At the r2SCAN level, ordered Cd0.2Hg0.8Se0.1S0.3Te0.6 (Pm) shows a ΔE_mix vs. R3m CdHg4Se2Te3 and R3m CdHg4S2Te3 of -0.151 meV per atom.

At the PBEsol level, Cd2Hg8Se3STe6 (Pm) shows a ΔE_mix vs. R3m CdHg4Se2Te3 and R3m CdHg4S2Te3 of 0.356 meV per atom.